Task: estimate the OFR2 result for a V_{Al}^{×} center (next to 8 Al, 2 Mo and 2 Ti) in orthorhombic TiWMoAl9 (Fmm2, no. 42) (36-atom host supercell).
Answer: near-Fermi-level density of states (DOS, window half-width ≈ 0.4 eV) 0.275 states/eV per atom

Task: estimate the DFT-HSE06 result for the (11-20) surface of HgZn2S2Se (P3m1) (4.0 Å film).
Answer: calculated minimum direct band gap 2.967 eV

Q: What does DFT-r2SCAN give for orthorhombic Ga5Ge(010) surface (Cmmm, no. 65) (film 11.9 angstroms in thickness)?
A: The surface formation energy is 0.57 J/m2.

Task: estimate the DFT-r2SCAN result for tetragonal CdHgZn6Se8 (P-42m, no. 111).
Answer: a 5.787 Å and unit-cell parameter c 11.57 Å